First-principles data

[HSE06+D3(BJ)] triclinic C2H8ClN5O (P-1, no. 2), uniaxial [001] strain of -4.5%: calculated smallest direct gap = 6.034 eV
[HSE06+D3(BJ)] orthorhombic PbH3BrClF (Pnma, no. 62), 2 GPa: calculated smallest direct gap = 4.012 eV, hole mass (harmonic mean over directions) = 1.097 m_e
[QSGW] delafossite YCuO2 (R-3m): calculated smallest direct gap = 5.567 eV
[evGW@r2SCAN] tetragonal Zr2SrCaO6 (I-42m, no. 121), 4 GPa: calculated smallest direct gap = 6.371 eV
[HSE06 hybrid DFT] cubic zinc dioxide, uniaxial [110] strain of +2%: calculated smallest direct gap = 4.485 eV, median energy of the optical transitions = 11.88 eV
[HSE06 hybrid DFT] trigonal Ge2Bi2S5 (P-3m1, no. 164), +1.2% biaxial strain parallel to (0001): calculated smallest direct gap = 1.056 eV, median energy of the optical transitions = 3.211 eV
[HSEsol] monoclinic Cd6S2SeTe3 (Cm, no. 8), +1% biaxial strain parallel to (001): calculated smallest direct gap = 1.137 eV
[TASK] K2InBiI6 (R3): calculated smallest direct gap = 2.145 eV